Computed values

Crystal & System & Functional & Mean length of the bonds involved in the stretch [Å] \\
\hline
α-cristobalite SiO2(101) with 4.9 single silanols per nm² & band of the O-H stretch of hydrogen-bonded OH bonded to Si (one mode per cell) at the reacting site before the step Al-O-H* + Hf(NMe2)4 → Al-O-Hf(NMe2)3* + HNMe2 (earlier: AlMe3 monomer binds at O-H and loses Me as CH4, then H2O replaces the grafted group's Me with OH, releasing CH4 (twice)), 1.6 nm² cell & rev-vdW-DF2 & 1.004 \\